DFT results

Formula; Space group; Theory; Remark; ΔE_mix vs. Cmcm Na₂PdAs₂ and Cmcm Na₂PtAs₂ [meV atom⁻¹]
Na₄PdPtAs₄; C2/m; r2SCAN; doubtful: it includes the strain energy of another functional's geometry; 1.164